Calculations on cubic AgCo6La12 (Im-3) with r²SCAN yield a D_calc of 6.73 g cm⁻³, a decomposition energy (negative if stable) of 61 meV atom⁻¹, a crystal binding energy relative to isolated atoms of 4.15 eV/atom and a DOS at the Fermi level of 0.90 per eV per atom.
With r²SCAN, we obtain for orthorhombic CaFeO3 (calcium ferrate(IV)) (Pnma) a formation energy of -2.27 eV/atom.
With r²SCAN0, we obtain for HfSiO4 (I41/amd) a net magnetization of 0.00 μB per atom.
Calculations on rhombohedral MgAgF3 (R-3c) with AFQMC on cohesion (with the RPA's size correction) yield an E_coh (AFQMC) of 4.19 eV/atom and a relative correlation contribution to the cohesive energy of 27.1 %.
Calculations on hexagonal BaAlO4B (P-6) with r²SCAN+rVV10 yield a formation energy of -3.08 eV/atom.
With r²SCAN, we obtain for monoclinic Mn6N (C2/m) a calculated Eg of 0.00 eV.
Calculations on the (210) face of orthorhombic AlAu (Pnma) with r²SCAN yield a work function Φ of 4.59 eV.
Calculations on tetragonal BeCdGe2N4 (I-4) with HSE yield a calculated direct band gap of 2.99 eV.